Calculated properties

Formula  Space group  Theory  Frequency of the strongest IR mode [cm-1]  Intensity of the strongest IR band [km/mol]  Infrared intensity sum [km/mol]  Frequency of the highest polar LO mode [cm-1]
CrMgBO4  #62  r2SCAN+U and HSE06  991  1093  5384  1160